First-principles data

Calculations on aqueous hydrolysis of the silicon–nitrogen bond by H2O in silicon nitride modeled as the Si(NH₂)₂F-NHSiH₃ cluster (no further explicit waters, etchant at 1 mol/L, associative path) with ωB97M-V/SMD//B3LYP-D4 (remark: this method missed its lab check) yield an electronic energy of the reactant complex relative to the separated reactants of -18.0 kJ/mol, an electronic energy of the first transition state relative to the separated reactants (Si-O forms and H transfer) of 56.2 kJ/mol, an electronic energy of the first intermediate relative to the separated reactants (adduct) of -78.5 kJ/mol, an electronic energy of the second transition state relative to the separated reactants (H transfer) of 47.8 kJ/mol, an electronic energy of the second intermediate relative to the separated reactants (adduct) of -17.7 kJ/mol and an electronic energy of the third transition state relative to the separated reactants (Si-N breaks) of -6.6 kJ/mol.
Calculations on a Zn atom (bonded to 4 O; 3.75 Å from the defect) at an O vacancy holding one H (charge +1; as H on metal; the missing O was bonded to 3 In and 1 Zn; nearest metals Zn at 2.0 Å, In at 2.2 Å, In at 2.2 Å, In at 2.7 Å and Zn at 3.3 Å) in amorphous oxide of In and Zn in the atomic ratio 1:1 with r2SCAN meta-GGA (remark: such values missed their lab check; a learned potential made the glass) yield a quadrupole coupling C_Q of ⁶⁷Zn of 21.0 MHz and a field-gradient asymmetry η of 0.69.